First-principles data

RPBE run on hcp Ru(0001) / 7.3 Cl atoms per nm² / CsCl-type NiAl(110) junction, layers bottom-up, 13:7 surface cells, max. strain 1.1%, close-packed directions parallel (remark: the same calculation in r2SCAN missed its lab check; an idealized interface; the parted faces rebuild; a lower structure may exist) finished: W_sep,min = 0.51 J/m²
r2SCAN+rVV10 run on bare Ru(0001) surface, tricarbonyl(1,3-cyclohexadiene)ruthenium adsorbed on a full inhibitor layer of aniline (bound by aniline → C6H6N* + ½ H2; 1.9 per nm²), 1.57 nm² supercell finished: closest approach of the molecule's H to any surface Ru atom = 2.45 Å, z(Ru, precursor) − z(top heavy atom, undisturbed layer) = 2.9 Å, net Bader charge of the adsorbed molecule = -0.08 e